[DFT (r2SCAN)] Gd4Cr4SiO20 in I4_1/a: density ρ = 5.42 g/cm³, energy above the lowest-energy combination of other phases = 20 meV per atom, E_coh = 5.83 eV/atom
[DFT (r2SCAN)] TiAl2Ge in I4/mmm: Wulff shape elongation = 1.06, particle flatness (Wulff model) = 1, mean surface energy of the equilibrium morphology = 0.87 J m-2, formation energy E_f of 5 nm NPs = -0.206 eV/atom, equilibrium crystal shape (ECS) sphericity Ψ = 0.88
[DFT (r2SCAN)] LiCa2Si3 in Fmmm, (111) surface (remark: on (111), N next to Ca and Li, H to Ca, Li and Si): r2SCAN energy of NH3 fragments coadsorbed on neighboring sites = -1.42 eV
[DFT (r2SCAN)] Mg3ZnN in Pm-3m: modulus of rigidity = 56 GPa, Young's modulus E = 135 GPa
[DFT (r2SCAN)] ordered CdSe0.75S0.25 in Pmn2_1: B_0 = 53 GPa
[r2SCAN+rVV10] Ba3Ge2Se2 in Amm2, (100) surface plane: ionization potential (IP) = 3.81 eV
[HSE06+D3] LiCd2InS4 in P2/m, element: H: average binding energy of interstitial H = -0.27 eV, ΔV/V_0 on H insertion = 2.7 %, calculated energy gap E_g of the hydrogen-filled host = 2.36 eV
[DFT (r2SCAN)] Ta3Hg in P4/nmm: density ρ = 16.42 g/cm³, energy above the lowest-energy combination of other phases = 140 meV per atom, E_coh = 5.95 eV/atom, Fermi-level density of states = 0.56 per eV per atom
[DFT (r2SCAN)] AcNi2B2C in I4/mmm: total magnetic moment per atom = 0.00 μB/atom
[r2SCAN+rVV10] As4SeS2 in Pnma: modulus of rigidity = 6 GPa, Young's modulus E = 16 GPa
[r2SCANh] Al5Cr2V5O18 in P-1: calculated band-gap energy = 1.85 eV
[DFT (r2SCAN)] Hf2Ta13Hg3 in Cmm2: formation energy = 0.02 eV/atom
[DFT (r2SCAN)] PrFeSi in P4/nmm: density ρ = 6.20 g/cm³, energy above the lowest-energy combination of other phases = 70 meV per atom, Fermi-level density of states = 0.68 per eV per atom
[r2SCAN, averaged at 300 K, over all directions] SrGa2SeS3 in Fddd: average effective mass of holes = 1.16 m₀
[DFT (r2SCAN)] BaAg in Pnma, neutral Ba vacancy, Ba-rich: energy of formation = 1.71 eV
[DFT (r2SCAN)] Ba3Ca4Ge13 in P2_1/m: density ρ = 4.95 g/cm³, E_coh = 3.80 eV/atom, Fermi-level density of states = 0.132 per eV per atom